Simulation summary

GaTaO2 in Cmcm by r2SCAN → ΔEf -2.16 eV per atom
BaMn2P2 (001) in I4/mmm by r2SCAN → surface energy σ 0.70 J/m²
Fe14CoGe in Cmmm by r2SCAN → G 74 GPa, elastic modulus 195 GPa
Cu5(BO3)Se in C2/m by r²SCAN+rVV10 → net spin moment 0.00 μB/atom